DFT results

At the DFT-PBEsol level, LaYScGaC (Pmmm) (superlattice with 1/1 periodicity) shows a V/N of 22 Å³ per atom.
According to PET-OMat-S (machine-learned potential), SrCaPd2Ga (C2) (superlattice with 1/1 periodicity) has a V/N of 24 Å³ per atom.
At the DFT-r2SCAN level, TaNbV2Cr2 (P-4m2) (superlattice with 2/2 periodicity) shows a V/N of 14 Å³ per atom.
According to DFT-PBEsol, UCo4Sn (F-43m) has a V/N of 13 Å³ per atom.
According to DFT (LDA), LiTlBr2Cl2 (P21/m) (2 + 2 superlattice) has a V/N of 24 Å³ per atom.
At the PET-OMat-S (machine-learned potential) level, Fe4Pt6CoNi (P4/mmm) (superlattice with 1/1 periodicity) shows a V/N of 14 Å³ per atom.
According to PET-MAD-S 1.6 (machine-learned potential), Hf2Zr4Pt3Rh3 (Pmmn) (2 + 2 superlattice) has a V/N of 18 Å³ per atom.
At the DFT-PBEsol level, Li2Au2SeS (Amm2) (superlattice with 1/1 periodicity) shows a V/N of 23 Å³ per atom.
According to DFT (LDA), MnPtNi6 (P4/mmm) (superlattice with 2/2 periodicity) has a V/N of 11 Å³ per atom.
At the PET-OMat-S (machine-learned potential) level, MgPtAl (P63/mmc) shows a V/N of 16 Å³ per atom.
At the DFT-r2SCAN level, TaNb2SiGe (Pmc21) (superlattice with 4/4 periodicity) shows a V/N of 16 Å³ per atom.
At the MACE-MPA-0 (machine-learned potential) level, LiMgIr4Sn4 (P21/m) (superlattice with 2/2 periodicity) shows a V/N of 19 Å³ per atom.
According to HISS, HfFeZn2Ag2 (Imm2) (superlattice with 1/1 periodicity) has a V/N of 17 Å³ per atom.
According to DFT-PBEsol, TiCrAu10 (Pmma) (2 + 2 superlattice) has a V/N of 17 Å³ per atom.
According to DFT-r2SCAN, Er2B3C2 (Cmmm) has a V/N of 12 Å³ per atom.
According to HSE06+D3, ZrSeHBr (R3m) has a V/N of 19 Å³ per atom.